Simulation summary

Formula, Space group, System, Functional, Remark, Result
tetragonal YRh₄Ge₂(001) surface, P4₂/mnm, slab thickness = 5.8 Å, r2SCAN, -, average DOS within approximately ±0.2 eV of the Fermi level 0.920 states/eV per atom
Ti2Co3Ni, R-3m, -, r2SCAN, -, cell parameter a 4.675 Å; lattice parameter c 11.37 Å
BaW3Se3, P63/m, -, TPSS, doubtful: it includes the strain energy of another functional's geometry, formation enthalpy -0.65 eV atom⁻¹
monoclinic Hf₂SnS₅Se, Cm, -, r2SCAN+D3(BJ), -, cell parameter a 13.55 Å; unit cell dimension b 3.660 Å; lattice parameter c 8.791 Å; mass density 5.654 g cm⁻³; mean NN distance 2.553 Å; β (conventional cell) 105.6 deg
BaPd3Ge, Imma, -, r2SCAN, -, average DOS within approximately ±0.4 eV of the Fermi level 0.398 states/eV per atom
ScAgF4, P21/c, "(010) surface, 12.9 Å film", PBEsol, -, ionisation energy 6.51 eV
Y4N3, R-3m, "(11-20) surface, 5.2 Å film", r2SCAN, -, mean NN distance 2.219 Å; slab thickness between the outermost nuclei 3.730 Å; smallest interatomic separation 2.099 Å
tetragonal TaRuRhGa(100) surface, I4̄m2, slab thickness = 10.3 Å, r2SCAN, -, mean NN distance 2.626 Å; slab thickness between the outermost nuclei 8.618 Å; smallest interatomic separation 2.577 Å
Heusler TiPd₂Al, -, "hafnium-for-titanium substitution (Hf(Ti)), 1-in-8 replacement", r2SCAN, -, average DOS within approximately ±0.4 eV of the Fermi level 0.671 states/eV per atom
Nb2Sn3S7Se3, Cm, "sheet, 2 layers", SG4, doubtful: the gap is so narrow that the bands may be crossed or inverted, computed energy gap 0.04 eV
BeZnSe2, Pmc21, "(010) surface, 13.2 Å film", HSE06, -, computed energy gap 3.40 eV
Ti2Pd3, Cmcm, "(010) surface, 7.0 Å film", HSE06, -, average DOS within approximately ±0.4 eV of the Fermi level 0.620 states/eV per atom
orthorhombic Hf₂AlSi₂(100) surface, Immm, slab thickness = 9.6 Å, HISS, doubtful: it includes the strain energy of another functional's geometry, γ_surf 1.90 J m-2
Ta5Nb4Pd, P4/mmm, -, PBEsol, without LO-TO splitting, highest optical phonon frequency at Γ 217 cm⁻¹
LaIrSiN, P4/nmm, "P substituting for N, 1 in 8", r2SCAN, -, average DOS within approximately ±0.4 eV of the Fermi level 0.277 states/eV per atom
K2NiF4-type K2CoF4, I4/mmm, "(001) surface, 19.6 Å film", MS-B86bl, -, E_vac − E_F 2.40 eV
trigonal Pb₅SnS₄Se₂(101̄0) surface, P3̄m1, slab thickness = 10.9 Å, HSE06, -, ionisation energy 5.02 eV
tetragonal Ba₂Pt₃PdZn₄, P4̄m2, -, rMS-RPBEl, -, average DOS within approximately ±0.4 eV of the Fermi level 0.334 states/eV per atom
tetragonal Ta₄Ru₅Zn(110) surface, P4/mmm, slab thickness = 4.5 Å, LDA, -, computed energy gap 0.00 eV
CaY5Ru4, P4/mmm, -, PBEsol, without LO-TO splitting, highest optical phonon frequency at Γ 223 cm⁻¹
tetragonal V₂WSi₂, P4/mbm, "arsenic-for-silicon substitution (As(Si)), 1-in-12 replacement", r2SCAN, -, cell parameter a 6.451 Å; lattice parameter c 3.232 Å; mean dopant-site bond length (CN = 9) 2.524 Å; relative variation of the volume per atom 0.652 %
tetragonal YCo₂Si₂(100) surface, I4/mmm, slab thickness = 11.5 Å, r2SCAN, -, average DOS within approximately ±0.2 eV of the Fermi level 0.668 states/eV per atom
orthorhombic In₂Al₃P₃As₂, Imm2, -, MACE-MPA-0 (machine-learned potential), -, lowest zone-centre optic mode frequency (negative when imaginary) 54.17 cm⁻¹
AuAg4, -, "(10-11) film, about 10 Å thick ({733} on the underlying cubic axes)", PBEsol, -, cell parameter a 2.858 Å; unit cell dimension b 23.67 Å; mean NN distance 2.804 Å; thickness between the outermost atoms 9.075 Å
orthorhombic W₈NiIr₁₁Co₁₂, Cmm2, -, HSE06, -, average DOS within approximately ±0.4 eV of the Fermi level 0.335 states/eV per atom; degree of spin polarisation around E_F 37.00 %; maximum atom-resolved spin moment 1.899 μ_B
tetragonal BaMgO₂(100) surface, P4/nmm, slab thickness = 9.8 Å, HSE06, -, mean NN distance 2.158 Å; slab thickness between the outermost nuclei 8.016 Å; smallest interatomic separation 1.998 Å
tetragonal BaIrNiSi₂, I4̄m2, "platinum-for-nickel substitution (Pt(Ni)), 1-in-5 replacement", HSE06, -, average DOS within approximately ±0.4 eV of the Fermi level 0.392 states/eV per atom
ordered NiSe₀.₅S₁.₅, -, "neutral sulfur vacancy (V(S)) in a sheet, 36 atoms/cell", HSE06, -, computed largest energy gap near the Fermi level 0.587 eV; computed energy gap between occupied and unoccupied states 0.587 eV
cubic Fr₂KAlCl₆(110) surface, Fm3̄m, slab thickness = 7.5 Å, HSE06, -, E_vac − E_CBM 1.88 eV
orthorhombic Ti₂Mo₂CN, Imm2, -, PET-MAD-S 1.6 (machine-learned potential), -, cell volume per atom 12.4 A^3/atom
trigonal ZrB₂, P3̄m1, "yttrium-for-zirconium substitution (Y(Zr)), 1-in-18 replacement", PBEsol, -, average DOS within approximately ±0.4 eV of the Fermi level 0.079 states/eV per atom
monoclinic Ba₂LaNbO₆, C2/m, -, DSH, -, computed largest energy gap near the Fermi level 5.756 eV; computed energy gap between occupied and unoccupied states 5.756 eV